Computed values

DFT (r2SCAN) gives Ga5Al3 (space group C2/m) an unscreened Drude plasma energy of 11.55 eV, a lowest unscreened intraband plasma energy over electric-field directions of 11.08 eV, a lowest bulk plasmon energy of 14.41 eV, a plasmonic quality factor −ε1/ε2 at 633 nm of 3.6, a solar absorptance at zero transmittance of 6 % and a luminous transmittance of a 10 nm thick film of 7 %.